Calculated properties

Within r2SCAN, neutral N in an interstitial position in Hf2Te3 (space group R-3) (30-site supercell, μ_Te at the Te-rich limit) (remark: doubtful) is found to have a defect formation energy of -0.64 eV.
Within MN12-SX, Al4CO4 (space group Cmc21) is found to have a calculated widest gap near the Fermi level of 4.635 eV and a calculated gap between filled and empty levels of 4.635 eV.
Within PBEsol, CrGaMn2 (space group P4/mmm) (remark: doubtful) is found to have an energy of formation of -0.07 eV per atom.
GaY9Zn2 (space group Cmmm) was studied in HSE06, where its bulk modulus equals 49 GPa.